Simulation summary

Task: estimate the rev-vdW-DF2 + harmonic transition-state theory result for outward diffusion of B at the Si/Ti-terminated C54-TiSi2(131) surface (axes a < b < c, 1.4 B atoms/nm², from its most stable site 2.15 to 4.3 Å deep to that up to 2.15 Å deep) (remark: not checked against measurements; the saddle leads to a state with a displaced host atom).
Answer: log10 k (k in s⁻¹) at 200 °C 6.7, log10 k (k in s⁻¹) at 300 °C 7.9 and log10 k (k in s⁻¹) at 400 °C 8.7

Task: estimate the RPBE + harmonic transition-state theory on rescaled rev-vdW-DF2 geometries and vibrations result for P penetration into Ti₅Si₃(0001) (Si/Ti termination) (2.1 × 10¹⁴ P atoms/cm², migration from the most favorable site no deeper than 2.15 Å to the most favorable one 2.15–4.3 Å deep) (remark: not checked against measurements).
Answer: log10 k (k in s⁻¹) at 200 °C -23.3, log10 k (k in s⁻¹) at 300 °C -16.9 and log10 k (k in s⁻¹) at 400 °C -12.5

Q: What does transition-state theory on r²SCAN+rVV10 give for the reaction Te-O + HF → Te-F + H-O of one molecule with one Te-O bond in TeO₂ with an amorphous structure (one scissile bond of 1.89 Å selected for a low-lying transition state, with 4 O around the target Te and 2 Te around the leaving O, whose other bond is at 107° to it) (remark: not checked against measurements; a learned potential made the glass; may be several orders of magnitude too high; the highest of 3 saddles; rough, as the saddle's unstable mode wasn't resolved; no tunnelling or back reaction)?
A: The log₁₀ k (k in s⁻¹, from the reactant complex, 25 °C) is 3.5 and the log₁₀ of the pseudo-first-order rate constant per bond in s⁻¹, in equilibrium with gas at 1 bar and 25 °C is 3.5.

Task: estimate the rev-vdW-DF2 + harmonic transition-state theory result for F penetration into RhAl(110) (Al/Rh termination) (the most weakly bound atom of an adsorbed layer of 10.6 F atoms/nm² (8 per cell), with the others left on the surface, from its most stable site on the surface to that 2.15 to 4.3 Å deep) (remark: not checked against measurements; the layer reconstructs the surface, and other reconstructions may be lower; metastable, as a structure with another adatom moved lies lower).
Answer: log10 k (k in s⁻¹) at 200 °C -33.8, log10 k (k in s⁻¹) at 300 °C -25.7 and log10 k (k in s⁻¹) at 400 °C -20.1

Q: What does transition-state theory on r²SCAN+rVV10 give for the reaction Hf-N + H2 → Hf-H + H-N of one molecule with one Hf-N bond in Hf₂Si₂O₅N₂ with an amorphous structure (at one 2.01 Å Hf–N bond selected for a low transition-state energy, attacked Hf coordinated by 3 O and 2 N, leaving N by 4 Hf at 96°, 103° and 151° to that bond) (remark: not checked against measurements; a learned potential made the glass; may be several orders of magnitude too high; the search is unsure in glasses with a metal; the attacked bond doesn't fully break; no tunnelling or back reaction)?
A: The log₁₀ k (k in s⁻¹, from the reactant complex, 25 °C) is 6.2 and the log₁₀ of the pseudo-first-order rate constant per bond in s⁻¹, in equilibrium with gas at 1 bar and 25 °C is -2.5.

Task: estimate the BEEF-vdW + harmonic transition-state theory on rescaled rev-vdW-DF2 geometries and vibrations result for near-surface N out-diffusion in Pt(111) (N overlayer of areal density 10.6 nm⁻² (5 atoms per cell), most weakly held atom rising from its optimal site 2.15 to 4.3 Å beneath the surface to its optimal site no more than 2.15 Å beneath it, remainder left adsorbed) (remark: not checked against measurements).
Answer: log10 k (k in s⁻¹) at 200 °C -4.9, log10 k (k in s⁻¹) at 300 °C -1.7 and log10 k (k in s⁻¹) at 400 °C 0.6

Q: What does transition-state theory on r²SCAN+rVV10 give for the reaction P=O + HCl → P(Cl)-OH of one molecule with one P=O bond in phosphosilicate glass (PSG) with P:Si = 1:8 (Si₃₂P₄O₇₄ model) (at one 1.45 Å double bond between the attacked P (bonded to 4 O) and O (bonded to 1 P), selected for its low transition state) (remark: not checked against measurements; the glass is a bond-switching model; may be several orders of magnitude too high; the highest of 2 saddles; no tunnelling or back reaction)?
A: The log₁₀ k (k in s⁻¹, from the reactant complex, 25 °C) is -7.5 and the log₁₀ of the pseudo-first-order rate constant per bond in s⁻¹, in equilibrium with gas at 1 bar and 25 °C is -9.2.

Q: What does RPBE + harmonic transition-state theory on rescaled rev-vdW-DF2 geometries and vibrations give for outward H diffusion at stepped Ru(101̄5) (at 9.9 H nm⁻² (10 in the cell), for the most weakly bound atom with the others left on the surface: lowest-energy site down to 2.15 Å → lowest-energy surface site, tunneling ignored) (remark: not checked against measurements)?
A: The log10 k (k in s⁻¹) at 200 °C is 8.8, the log10 k (k in s⁻¹) at 300 °C is 9.6 and the log10 k (k in s⁻¹) at 400 °C is 10.1.